Simulation summary

Q: What does HSE06 hybrid DFT give for hexagonal SrAuBi [P63mc]?
A: The theoretical bandgap energy is 0.00 eV.